First-principles data

Al3BN2P2 (P-4m2) by DFT (LDA) => elastic constant C33 221.5 GPa, elastic constant C44 130.8 GPa, Poisson's ratio (Hill average) 0.232, Vickers hardness (empirical estimate) 15.14 GPa, longitudinal speed of sound in a polycrystal 9.772 km/s, transverse speed of sound in a polycrystal 5.770 km/s
W2RhAl5 (P4/mmm) by DFT (r2SCAN) => elastic constant C33 287.9 GPa, elastic constant C44 103.4 GPa, Poisson's ratio (Hill average) 0.296, longitudinal speed of sound in a polycrystal 5.827 km/s, transverse speed of sound in a polycrystal 3.134 km/s, elastic Debye temperature 424.2 K
wurtzite BN by DFT-PBEsol => elastic constant C33 1052 GPa, elastic constant C44 333.1 GPa, Poisson's ratio (Hill average) 0.123, Vickers hardness (empirical estimate) 58.82 GPa, longitudinal speed of sound in a polycrystal 16.09 km/s, transverse speed of sound in a polycrystal 10.55 km/s; vs lab value: Knoop hardness 3400 kgf/mm² (wurtzite), longitudinal speed of sound 16000 m/s (wurtzite, orientational average, inelastic X-ray scattering), transverse speed of sound 11450 m/s (wurtzite, orientational average, inelastic X-ray scattering); BN (cubic, F-43m): Poisson's ratio 0.15
MgZnTe2 (R3m) by DFT-PBEsol => elastic constant C33 75.98 GPa, elastic constant C44 13.03 GPa, Poisson's ratio (Hill average) 0.330, longitudinal speed of sound in a polycrystal 3.690 km/s, transverse speed of sound in a polycrystal 1.857 km/s, elastic Debye temperature 198.2 K
ScInAlN3 (P3m1) by DFT (r2SCAN) => elastic constant C33 466.9 GPa, elastic constant C44 118.3 GPa, Poisson's ratio (Hill average) 0.249, longitudinal speed of sound in a polycrystal 8.212 km/s, transverse speed of sound in a polycrystal 4.745 km/s, elastic Debye temperature 709.4 K
2H-CuAlO2 by DFT-PBEsol => elastic constant C33 587.2 GPa, elastic constant C44 38.86 GPa, Poisson's ratio (Hill average) 0.304, longitudinal speed of sound in a polycrystal 7.577 km/s, transverse speed of sound in a polycrystal 4.023 km/s, elastic Debye temperature 623.2 K
SrLiP (P63/mmc) by DFT-PBEsol => elastic constant C33 73.47 GPa, elastic constant C44 40.72 GPa, Poisson's ratio (Hill average) 0.178, longitudinal speed of sound in a polycrystal 5.579 km/s, transverse speed of sound in a polycrystal 3.491 km/s, elastic Debye temperature 411.3 K
ordered In0.5Al0.5N (R3m), +0.5% biaxial strain in the (0001) plane by DFT-PBEsol => elastic constant C33 336.4 GPa, elastic constant C44 62.05 GPa, energy relative to the unstrained cell 0.558 meV/atom, mean in-plane stress, positive in tension 1.647 GPa, Poisson's ratio (Hill average) 0.296, longitudinal speed of sound in a polycrystal 6.873 km/s